Simulation summary

With DFT (PBEsol), we obtain for strontium hafnium oxide in Cmcm, orthorhombic ((010) biaxial strain, ε_∥ = +3%, ε_⊥ = 0) a calculated energy band gap of 3.8 eV. In experiments on unstrained SrHfO3 (cubic perovskite, Pm-3m), the band gap is 6.1 eV.